H3CdSI3 [P1], sheet, 2 layers
functional: r²SCAN+D3(BJ)
remark: doubtful
electron affinity χ: 2.90 eV

Pd8SbSe2 (110) surface [C2/m], slab thickness = 7.7 Å
functional: DFT-r2SCAN
workfunction: 4.69 eV

MgSn2 [P-62m], Au dopant on a Mg site, 1 out of 12
functional: AM05
average DOS within approximately ±0.4 eV of the Fermi level: 0.464 states/eV per atom

Hf2NbPd9 [P4/mmm]
functional: DFT-r2SCAN
cell length a: 3.965 Å
lattice parameter c: 11.94 Å

ScIrO4 (010) surface [P21/c], slab thickness = 7.6 Å
functional: r²SCAN+rVV10
workfunction: 6.19 eV

SrZnC2N4 [P21/m], Si substituting for C (site 1 of 2), 1 in 8
functional: DFT-PBEsol
ΔE_sub: 1.71 eV

In4GaP4Sb [Imm2]
functional: DFT (LDA)
remark: doubtful: it includes the strain energy of another functional's geometry
E_form: -0.18 eV per atom

Cs3RbLi4Si2O8 [P1]
functional: DFT-r2SCAN
crystallographic density D_x: 4.175 g/cm3
mean distance to the closest neighbouring atom: 1.994 Å
cell length a: 5.549 Å
b-axis lattice constant: 5.756 Å
lattice parameter c: 9.026 Å
mean Rb–neighbor distance (5 nearest neighbors): 2.973 Å

TmPd2In [Fm-3m], Cd substituting for In, 25% Cd
functional: DFT-HSE06
average DOS within approximately ±0.4 eV of the Fermi level: 1.067 states/eV per atom
spin polarization P close to the Fermi level: -60.60 %
net μ_spin per cell: 5.836 Bohr magnetons
maximum spin magnetic moment on a single atom: 1.762 Bohr magnetons

LaGe5 [Immm], neutral La vacancy, supercell size: 24 atoms
functional: DFT-r2SCAN
average DOS within approximately ±0.4 eV of the Fermi level: 0.419 states/eV per atom

Na2MgAlF7 [Imma], neutral F vacancy (next to 1 Al), 44-atom cell
functional: r²SCAN+D4
net μ_spin per cell: 1 Bohr magnetons
maximum spin magnetic moment on a single atom: 0.047 Bohr magnetons

CeAgSi2 (001) surface [Cmcm], slab thickness = 6.2 Å
functional: DFT-HSE06
average DOS within approximately ±0.2 eV of the Fermi level: 0.411 states/eV per atom
spin polarization P close to the Fermi level: 23.22 %
maximum spin magnetic moment on a single atom: 1.018 Bohr magnetons

cobalt monogermanide (CoGe) [Pnma], (100)-oriented surface, slab thickness = 8.0 Å
functional: DFT-PBEsol
surface formation energy: 2.56 J m-2

In3AlPAs3 [Pm], neutral In self-interstitial, pure-element reservoirs, 32-atom supercell
functional: PBEsol+D3(BJ)
remark: doubtful: it includes the strain energy of another functional's geometry
formation enthalpy: 2.83 eV

VW4Si10 (001) surface [Fmmm], slab thickness = 11.3 Å
functional: HISS
calculated bandgap energy: 0.00 eV

Tl2ZnF4 (001) surface [I4/mmm], slab thickness = 20.7 Å
functional: HLE16
calculated lowest direct band-gap energy E_dir: 5.795 eV

MgZr3Co2 (101) surface [P4/mmm], slab thickness = 5.9 Å
functional: DFT-HSE06
remark: doubtful: it includes the strain energy of another functional's geometry
surface formation energy: 2.22 J m-2

In3Te [P4/mmm]
functional: r²SCAN+SOC
E_form: -0.09 eV per atom

Y3ZrAs4 [Cmmm], Sb substituting for As (next to 4 Y and 2 Zr), 1 in 16
functional: PET-OMat-S (machine-learned potential)
ΔE_sub: 1.05 eV

Hf2ZrCr2N5 [R-3m], neutral Cr vacancy, supercell size: 40 atoms
functional: PBEsol+DMFT
largest local d moment surviving at long times in the paramagnet: 2.577 Bohr magnetons
maximum instantaneous local moment of a d shell: 2.874 Bohr magnetons

Cs2PbTe2 [C2/c], I dopant on a Te site, 1 out of 12
functional: DFT-PBEsol
calculated electronic gap between occupied and empty levels: 0.264 eV

Sc2Co2Zn (100) surface [Immm], slab thickness = 11.8 Å
functional: rev-vdW-DF2
workfunction: 3.99 eV

Cs2AgCl7 (010) surface [I4/mmm], slab thickness = 3.8 Å
functional: DFT-HSE06
surface formation energy: 0.08 J m-2

La2NiGaO6 [C2/m], neutral O vacancy (site 1 of 2), pure-element reservoirs, 40-atom supercell
functional: DFT-r2SCAN
remark: doubtful: the cell isn't fully relaxed
formation enthalpy: 2.65 eV

Y3TaPt12 [P4/mmm], neutral Ta-on-Y antisite (site 2 of 2), 32-atom cell
functional: DFT-r2SCAN
average DOS within approximately ±0.4 eV of the Fermi level: 0.315 states/eV per atom

Al7PAs6 [R3m], neutral As vacancy (site 6 of 6), supercell size: 42 atoms
functional: WC
remark: doubtful: the moment doesn't fit the electron count, so bands are partly filled on this k-mesh
net μ_spin per cell: 0.770 Bohr magnetons
maximum spin magnetic moment on a single atom: 0.070 Bohr magnetons

Mg2NiO3 [P-3m1]
functional: DFT-HSE06
calculated maximum bandgap in the neighbourhood of the Fermi energy: 5.088 eV
calculated electronic gap between occupied and empty levels: 5.088 eV
maximum spin magnetic moment on a single atom: 1.730 Bohr magnetons

MnCoTe2 [P-4m2], sheet, 1 layer
functional: DFT (LDA)
average DOS within approximately ±0.2 eV of the Fermi level: 0.964 states/eV per atom

ThHg3 [P63/mmc], Au dopant on a Hg site, 1 out of 18
functional: v2-sregTM
average DOS within approximately ±0.4 eV of the Fermi level: 0.620 states/eV per atom

Cs2TaF2Br4 (110) surface [C2/m], slab thickness = 18.3 Å
functional: DFT-PBEsol
average DOS within approximately ±0.2 eV of the Fermi level: 0.508 states/eV per atom

B-tantalum pentoxide, Ge dopant on a Ta site, 1 out of 8
functional: DFT-r2SCAN
net μ_spin per cell: 1 Bohr magnetons
maximum spin magnetic moment on a single atom: 0.715 Bohr magnetons

Sn3SiGe4 [Cm]
functional: r²SCAN+SOC
average DOS within approximately ±0.4 eV of the Fermi level: 0.079 states/eV per atom